Q: What does r2SCAN+rVV10 give for C6H8Cl2N2Pd (P2/c)?
A: The elastic stiffness C11 is 22.5 GPa, the elastic stiffness C12 is 5.5 GPa, the elastic stiffness C13 is 15.0 GPa, the elastic stiffness C22 is 51.1 GPa, the elastic stiffness C23 is 3.7 GPa and the elastic stiffness C33 is 30.6 GPa.

Task: estimate the r2SCAN result for Ni7Ge3 (C2/m) (remark: metallic, and in good metals electrons carry most of the heat).
Answer: B/G ratio 3.39, longitudinal wave velocity 5.38 km/s, S-wave velocity V_S 2.48 km/s, mean sound speed 2.79 km/s, Debye temperature θ_D 370 K and κ_ph,min 1.1 W m-1 K-1

Task: estimate the r2SCAN result for T′-phase CuPr2O4.
Answer: effective mass of electrons in the (001) plane 0.53 m0

Q: What does r2SCAN give for YCeS2 (R-3m)?
A: The theoretical E_gap is 0.00 eV.

Task: estimate the r2SCAN+U result for FeZnBi2O6 (R3).
Answer: bismuth 6s occupation number per atom 1.7, occupied Bi 6s band centre relative to the VBM -8.61 eV, bismuth 6p occupation number per atom 1.3, occupied Bi 6p band centre relative to the VBM -4.08 eV, zinc 3d occupation number per atom 9.9 and occupied Zn 3d band centre relative to the VBM -4.98 eV

Task: estimate the r2SCAN shifted to the HSE06 gap result for Sr4Nb3O14P (P1).
Answer: direct-transition absorption onset at α = 1 × 10⁴ cm⁻¹ 4.23 eV, theoretical optical absorption onset relative to E_g 0.67 eV, direct-transition absorption onset at α = 10 × 10⁴ cm⁻¹ 5.29 eV, 589 nm absorption coefficient due to k-conserving transitions 0.00 per μm and theoretical maximum power conversion efficiency of a 0.5 μm thick solar cell from direct absorption 0.0 %

Task: estimate the r2SCAN+U result for MoCaSbO6 (C2/c).
Answer: B/G ratio 2.30, longitudinal wave velocity 5.79 km/s, S-wave velocity V_S 3.04 km/s, mean sound speed 3.40 km/s, Debye temperature θ_D 427 K and κ_ph,min 1.2 W m-1 K-1

Task: estimate the r2SCAN+rVV10 result for MgCl2·H2O (Pnma).
Answer: magnitude of the O quadrupole coupling constant 9.74 MHz and highest NQR transition frequency for O 2.73 MHz

Q: What does r2SCAN shifted to the HSE06 gap give for In5TlS8 (Cm)?
A: The real part of the refractive index for E ∥ b at 589 nm is 2.80, the n(589 nm) at 50° from c is 2.81 and the refractive index n at 37° from [100] (λ = 589 nm) is 2.84.

Q: What does r2SCAN+rVV10 give for HgPu2Br6 (C2/m)?
A: The net spin moment is 0.00 μ_B/atom.

Task: estimate the r2SCAN result for Al6PtLa2Si4 (R-3m).
Answer: bulk modulus 88 GPa

Task: estimate the r2SCAN+rVV10 result for C6H10Ba2O12S2 (P21/m).
Answer: barium 5p occupation number per atom 6.0, occupied Ba 5p band centre relative to the VBM -11.03 eV, hydrogen 1s occupation number per atom 0.4, occupied H 1s band centre relative to the VBM -7.02 eV, carbon 2p occupation number per atom 2.7 and occupied C 2p band centre relative to the VBM -5.00 eV

Q: What does r2SCAN+rVV10 give for Tl3Mg2PaSe6 (C2/m)?
A: The electron effective mass in a direction tilted 13 degrees from the perpendicular to the ab plane is 30 m0.

Q: What does r2SCAN give for SnAg2Sc (Pmmn) (remark: metallic, and in good metals electrons carry most of the heat)?
A: The B/G ratio is 2.75, the longitudinal wave velocity is 3.89 km/s, the S-wave velocity V_S is 1.92 km/s, the mean sound speed is 2.16 km/s, the Debye temperature θ_D is 236 K and the κ_ph,min is 0.58 W m-1 K-1.

Task: estimate the HSE06 result for SnInAgS4 (Imma).
Answer: theoretical E_gap 1.45 eV

Task: estimate the r2SCAN+rVV10 shifted to the HSE06 gap result for TmEr3K4Te8 (R-3m).
Answer: long-wavelength refractive index 2.49, electronic contribution to the dielectric constant 6.22, refractive index n (λ = 589 nm) 2.77, birefringence in the long-wavelength limit 0.167, optical birefringence at 589 nm 0.295 and direct-transition absorption onset at α = 1 × 10⁴ cm⁻¹ 2.98 eV